Computed values

Within r²SCAN, Fe4Pt3Co in P-1 is found to have an average volume per atom of 13.4 Å^3/atom.
V_La (q = 0) (site 2 of 5) in La12AgAl3 in P4/mmm (32-atom supercell) was studied in r2SCAN+rVV10+SOC, where its mean density of states in a window of roughly ±0.4 eV centred on EF equals 1.221 states/eV per atom.
inverse perovskite Ba3PbO in Pm-3m was studied in r²SCAN, where its Voigt–Reuss–Hill shear modulus equals 27.15 GPa, its Young's modulus (Voigt–Reuss–Hill average) equals 66.04 GPa, its single-crystal elastic constant C11 equals 72.34 GPa, its single-crystal elastic constant C12 equals 22.00 GPa, its single-crystal elastic constant C44 equals 28.56 GPa and its Poisson's ratio νH in the Hill approximation equals 0.216.
V_Te (q = 0) (site 3 of 4) in Pt5PdTe12 in C2/m (36-atom simulation cell, with respect to the elemental phases) was studied in r²SCAN (remark: doubtful: it includes the strain energy of another functional's geometry), where its ΔEf equals 1.63 eV.
A neutral Ar interstitial in CaGe2P2 in R-3m (35-atom cell) was studied in r2SCAN+rVV10, where its mean density of states in a window of roughly ±0.4 eV centred on EF equals 0.117 states/eV per atom.
Within mBEEF, Cd7STe6 in R3m is found to have a calculated max. energy gap near EF of 0.868 eV and a calculated E_gap (HOMO-LUMO) of 0.868 eV.
Within r²SCAN, a (110)-oriented Zr4RuRh surface in P4/mmm (film 4.6 angstroms in thickness) is found to have a mean density of states in a window of roughly ±0.2 eV centred on EF of 1.185 states/eV per atom.
Within HSE06, a (11-20)-oriented MgCd2ZnSe4 surface in P3m1 (film 4.2 angstroms in thickness) is found to have an E_vac − E_VBM of 6.65 eV.
Within rVV10, a 2D form of ZnPSeS2 in C2/m (N = 2 layers) is found to have a cleaving energy of 0.34 J/m2.
Within LDA, Si_i (q = 0) in CaLaAgSi3 in Fmmm (24-atom supercell) is found to have a mean density of states in a window of roughly ±0.4 eV centred on EF of 0.398 states/eV per atom.
Within r2SCAN+rVV10, a (001)-oriented K2IrBr6 surface in C2/m (film 17.8 angstroms in thickness) is found to have a mean density of states in a window of roughly ±0.2 eV centred on EF of 0.527 states/eV per atom, a degree of spin polarisation around EF of -88.06 % and a largest atomic spin magnetic moment of 0.570 Bohr magnetons.
Within r²SCAN, HfVGe in Fmmm is found to have an average volume per atom of 16.4 Å^3/atom.
a (11-20)-oriented Zr4InC2S surface in P-6m2 (film 8.4 angstroms in thickness) was studied in GGA-PBEsol, where its specific surface energy equals 2.31 J/m2.
Within rev-vdW-DF2, a neutral Pt vacancy in BaPtSn3 in I4mm (25-atom cell, from the pure elements) (remark: doubtful: it includes the strain energy of another functional's geometry) is found to have a ΔEf of 1.48 eV.
a (111)-oriented antifluorite K2Po surface (film 9.6 angstroms in thickness) was studied in r²SCAN, where its calculated VBM–CBM gap equals 2.14 eV.
V_Te (q = 0) (next to 2 Nb and 1 Re) in NbReS2Te2 in Imm2 (36-atom simulation cell, with respect to the elemental phases) was studied in r2SCAN+SOC (remark: doubtful: it includes the strain energy of another functional's geometry), where its ΔEf equals 1.70 eV.
Within HSE06, the (100) surface of TiMn2Ga5 in I4/mmm (7.6 Å film) is found to have a mean density of states in a window of roughly ±0.2 eV centred on EF of 0.311 states/eV per atom, a degree of spin polarisation around EF of -8.28 % and a largest atomic spin magnetic moment of 4.064 Bohr magnetons.
Ca_In in InSiTe3 in P-31m (1 in every 6 substituted) was studied in HSE06 (remark: doubtful: it includes the strain energy of another functional's geometry), where its substitution energy equals -1.64 eV.
Within r2SCAN-L, Ta_Hf (q = 0) in a sheet of HfZrTaSe6 (36-atom simulation cell, with respect to the elemental phases) (remark: doubtful: it includes the strain energy of another functional's geometry) is found to have a ΔEf of 1.78 eV.
Cu substituting for Cd in CdGe2O5 in P-1 (1 in 4) was studied in r²SCAN, where its total magnetic moment per cell equals 1 Bohr magnetons and its largest atomic spin magnetic moment equals 0.704 Bohr magnetons.
a (010)-oriented PtNi5Al6 surface in Cmmm (film 6.2 angstroms in thickness) was studied in HISS, where its calculated VBM–CBM gap equals 0.00 eV.
Within r²SCAN, a neutral Y-on-Pd antisite (next to 8 Pd and 4 Y) in LaYPd6 in P4/mmm (32-atom cell) is found to have a mean outward NN displacement Δr around the defect of 0.070 Å and a displacement d_max of the most displaced host atom of 0.214 Å.
The (001) surface of BaPtAl2 in Cmcm (3.7 Å film) was studied in rMS-RPBEl (remark: doubtful: it includes the strain energy of another functional's geometry), where its specific surface energy equals 0.99 J/m2.
Na substituting for Ta (3-fold site) in Ta4AlC3 in P63/mmc (3.12% Na) was studied in GGA-PBEsol, where its mean density of states in a window of roughly ±0.4 eV centred on EF equals 0.257 states/eV per atom.